Simulation summary

We ran HSE06@PBE on PbMgSSe (R3m, rhombohedral) (-0.8% isotropic strain within the (11-20) plane) and found that its calculated direct band gap is 1.625 eV.